{"formula": "Sc-doped tetragonal (P42/nmc) Hf0.5Zr0.5O2 with Sc on 6.25% of cation sites and compensating vacancies on 1.56% of O sites", "case": "+2% biaxial strain relative to the polar phase's (111) plane, lowest-energy orientation for this phase, one Hf15Zr15Sc2O63 SQS cell", "xc": "r²SCAN+rVV10", "remark": "the tetragonal cell is distorted, and is tetragonal only on average", "Bader charge of Sc (average) [e]": 2.12, "Bader charge of Hf (average) [e]": 2.73, "Bader charge of Zr (average) [e]": 2.69, "Bader charge of O (average) [e]": -1.36}
{"formula": "Sc-doped tetragonal (P42/nmc) HfO2 with Sc on 6.25% of cation sites and compensating vacancies on 1.56% of O sites", "case": "-3% biaxial strain relative to the polar phase's (001) plane, lowest-energy orientation for this phase, one Hf30Sc2O63 SQS cell", "xc": "r²SCAN+rVV10", "Bader charge of Sc (average) [e]": 2.12, "Bader charge of Hf (average) [e]": 2.73, "Bader charge of O (average) [e]": -1.37}
{"formula": "Sc/F co-doped o-HfO2 (nonpolar Pbcn, Sc on 3.12% of cation sites, F on 1.56% of anion sites)", "case": "no applied stress, one SQS realization with cell contents Hf31ScO63F", "xc": "r²SCAN+rVV10", "Bader charge of Sc (average) [e]": 2.15, "Bader charge of Hf (average) [e]": 2.74, "Bader charge of O (average) [e]": -1.37, "Bader charge of F (average) [e]": -0.82}
{"formula": "Sc-doped polar orthorhombic Hf0.25Zr0.75O2 (Pca2₁) with Sc on 6.25% of cation sites and charge-compensating vacancies on 1.56% of O sites", "case": "no applied stress, one SQS realization with cell contents Zr23Hf7Sc2O63", "xc": "r²SCAN+rVV10", "Bader charge of Sc (average) [e]": 2.12, "Bader charge of Zr (average) [e]": 2.69, "Bader charge of Hf (average) [e]": 2.72, "Bader charge of O (average) [e]": -1.35}
{"formula": "Sc/Ta co-doped orthorhombic Pbcn Hf0.5Zr0.5O2 with 12.5% Sc and 12.5% Ta on the cation sites", "case": "no applied stress, one SQS realization with cell contents Hf12Zr12Sc4Ta4O64", "xc": "r²SCAN+rVV10", "Bader charge of Sc (average) [e]": 2.14, "Bader charge of Hf (average) [e]": 2.73, "Bader charge of Zr (average) [e]": 2.70, "Bader charge of Ta (average) [e]": 3.05, "Bader charge of O (average) [e]": -1.34}
{"formula": "tetragonal (P42/nmc) ZrO2 with Sc on 6.25% of the cation sites and compensating vacancies on 1.56% of the O sites", "case": "clamped to the polar phase's (111) plane at +3% biaxial strain, in its own lowest orientation, one quasi-random Zr30Sc2O63 cell", "xc": "r²SCAN+rVV10", "remark": "the tetragonal cell is distorted, and is tetragonal only on average", "Bader charge of Sc (average) [e]": 2.11, "Bader charge of Zr (average) [e]": 2.69, "Bader charge of O (average) [e]": -1.35}
{"formula": "Sc-doped tetragonal (P42/nmc) Hf0.5Zr0.5O2 with Sc on 12.5% of cation sites and compensating vacancies on 3.12% of O sites", "case": "+2% biaxial strain relative to the polar phase's (111) plane, lowest-energy orientation for this phase, one Hf14Zr14Sc4O62 SQS cell", "xc": "r²SCAN+rVV10", "remark": "the tetragonal cell is distorted, and is tetragonal only on average", "Bader charge of Sc (average) [e]": 2.12, "Bader charge of Hf (average) [e]": 2.73, "Bader charge of Zr (average) [e]": 2.69, "Bader charge of O (average) [e]": -1.36}